formula & space group & measured & functional & result \\
\hline
Si$_3$Te$_5$S & P2$_1$/c, No. 14 & - & DFT-r2SCAN & volumetric mass density 4.23 g/cm³; energy relative to the most stable decomposition products 21 meV atom⁻¹; cohesive energy of the solid 3.34 eV per atom \\
MnV2O6 & Pbcn & - & DFT-r2SCAN & volumetric mass density 4.63 g/cm³; energy relative to the most stable decomposition products 11 meV atom⁻¹; cohesive energy of the solid 5.74 eV per atom \\
DyMgPdAg & F$\bar{4}$3m, No. 216 & - & DFT-r2SCAN & volumetric mass density 8.40 g/cm³; energy relative to the most stable decomposition products 48 meV atom⁻¹; density of states at the Fermi energy 0.64 per eV per atom \\
Tl6Se3I & P21/m & - & r2SCAN+rVV10 & volumetric mass density 8.00 g/cm³; energy relative to the most stable decomposition products 68 meV atom⁻¹; cohesive energy of the solid 2.78 eV per atom; density of states at the Fermi energy 0.36 per eV per atom \\
IrPSe & Pca21 & IrPSe (pyrite type, P213): density = 10.3 g/cm³ (298 K, ordered, X-ray density) & r2SCAN+rVV10 & volumetric mass density 10.19 g/cm³; energy relative to the most stable decomposition products -147 meV atom⁻¹; cohesive energy of the solid 5.38 eV per atom \\
Hf$_4$Si$_3$AsTe$_4$ & P$\bar{4}$2m, No. 111 & - & DFT-PBEsol & volumetric mass density 8.81 g/cm³; energy relative to the most stable decomposition products 8 meV atom⁻¹; density of states at the Fermi energy 0.22 per eV per atom \\
Mg$_2$CdTe$_3$ & P3m1, No. 156 & - & r2SCAN+rVV10 & volumetric mass density 4.45 g/cm³; energy relative to the most stable decomposition products 2 meV atom⁻¹; cohesive energy of the solid 2.94 eV per atom \\
NdOF & F-43m & NdOF (phase not stated): density = 6.69 g/cm³ & r2SCAN+rVV10 & volumetric mass density 6.76 g/cm³; energy relative to the most stable decomposition products 43 meV atom⁻¹ \\